Simulation summary

trigonal Na2Cu2BrClI2 in P3m1 (1 + 1 superlattice) was studied in r²SCAN+D4 (remark: doubtful: it includes the strain energy of another functional's geometry), where its formation enthalpy equals -1.1 eV/atom.

Within DFT-r2SCAN, monoclinic NiPtAu2Ag4 in Pm (1 + 1 superlattice) is found to have a formation enthalpy of 0.0 eV/atom.

orthorhombic Mg2La3Sn in Cmmm was studied in DFT-HSE06 (remark: doubtful: it includes the strain energy of another functional's geometry), where its formation enthalpy equals -0.4 eV/atom.

hexagonal CrMoP2 in P-6m2 (2 + 2 superlattice) was studied in vdW-DF2 (remark: doubtful: it includes the strain energy of another functional's geometry), where its formation enthalpy equals -0.2 eV/atom.

Within DFT-HSE06, hexagonal UAuSn in P63/mmc (remark: doubtful: it includes the strain energy of another functional's geometry) is found to have a formation enthalpy of -0.5 eV/atom.

Within DFT-r2SCAN, triclinic Ba3SrCa4Sn2Si2 in P1 (2 + 2 superlattice) is found to have a formation enthalpy of -0.7 eV/atom.

tetragonal SrCaMg2Cu4 in P4/mmm (2 + 2 superlattice) was studied in DFT-r2SCAN, where its formation enthalpy equals 0.0 eV/atom.

rhombohedral Cu2SiGeAs2S2 in R3m (1 + 1 superlattice) was studied in SCAN+rVV10 (remark: doubtful: it includes the strain energy of another functional's geometry), where its formation enthalpy equals -0.3 eV/atom.

tetragonal CoAuCuIn in P42/mmc was studied in DFT-PBEsol (remark: not the ground state; doubtful), where its formation enthalpy equals 0.1 eV/atom.

orthorhombic AgSbTe in Pnma was studied in DFT-r2SCAN, where its formation enthalpy equals -0.1 eV/atom.

Within rSCAN, monoclinic RbAlP in C2/m (remark: doubtful: it includes the strain energy of another functional's geometry) is found to have a formation enthalpy of -0.6 eV/atom.

Within DFT-PBEsol, Ni5CuIn2 in R-3m is found to have a formation enthalpy of -0.1 eV/atom.

rhombohedral Pb2Cd2S3Se in R3m was studied in MACE-MPA-0 (machine-learned potential), where its formation enthalpy equals -0.5 eV/atom.

Within DFT-r2SCAN, trigonal SrMgPd2Si2 in P-3m1 is found to have a formation enthalpy of -0.7 eV/atom.

Within DFT-r2SCAN, hexagonal Eu2Zn2SiGe in P-6m2 (1 + 1 superlattice) is found to have a formation enthalpy of -0.6 eV/atom.

Within PET-MAD-S 1.6 (machine-learned potential), orthorhombic BaSrMgZnN in Pmmm (1 + 1 superlattice) is found to have a formation enthalpy of -0.4 eV/atom.

Within vdW-DF-C09, hexagonal LuScH2Br4 in P-6m2 (1 + 1 superlattice) (remark: doubtful: it includes the strain energy of another functional's geometry) is found to have a formation enthalpy of -1.9 eV/atom.

tetragonal TiCdMg2 in P4/mmm was studied in SevenNet-0 (machine-learned potential), where its formation enthalpy equals 0.1 eV/atom.

tetragonal Ca2Pd4SnGeSi2 in P4mm (1 + 1 superlattice) was studied in AM05 (remark: doubtful: it includes the strain energy of another functional's geometry), where its formation enthalpy equals -0.7 eV/atom.

Within OFR2, tetragonal MgCdY6Al4 in P4/mmm (1 + 1 superlattice) (remark: doubtful: it includes the strain energy of another functional's geometry) is found to have a formation enthalpy of -0.4 eV/atom.

Within DFT-PBEsol, tetragonal Ti4V in I4/m is found to have a formation enthalpy of 0.1 eV/atom.

Within DFT-HSE06, orthorhombic BeMg2SSe2 in Imm2 is found to have a formation enthalpy of -1.2 eV/atom.

tetragonal Lu2NbVCo8 in P-4m2 (1 + 1 superlattice) was studied in DFT-PBEsol, where its formation enthalpy equals -0.1 eV/atom.

Pt2TeSeS2 in P3m1 (1 + 1 superlattice) was studied in RPA@r²SCAN, where its formation enthalpy equals -0.4 eV/atom.

tetragonal LaTa2Sn2 in I4/mmm was studied in DFT-PBEsol, where its formation enthalpy equals -0.3 eV/atom.

monoclinic GeSSe in C2/m was studied in DFT (LDA) (remark: doubtful: it includes the strain energy of another functional's geometry), where its formation enthalpy equals -0.2 eV/atom.

Within DFT (LDA), CoMoAs2 in P63/mmc (remark: doubtful: it includes the strain energy of another functional's geometry) is found to have a formation enthalpy of -0.4 eV/atom.

tetragonal IrCoGe in P4/nmm was studied in DFT-r2SCAN, where its formation enthalpy equals -0.1 eV/atom.

orthorhombic Y4GePTe2 in Cmmm was studied in DFT-HSE06, where its formation enthalpy equals -1.5 eV/atom.

rhombohedral ZnSbP in R3m was studied in RPA@r²SCAN (remark: doubtful: it includes the strain energy of another functional's geometry), where its formation enthalpy equals 0.2 eV/atom.

Within DFT-r2SCAN, GdRh3C in Pm-3m (remark: doubtful: it includes the strain energy of another functional's geometry) is found to have a formation enthalpy of -0.5 eV/atom.

Within SevenNet-0 (machine-learned potential), orthorhombic Mo4Ir2PtAg in Pmm2 is found to have a formation enthalpy of -0.2 eV/atom.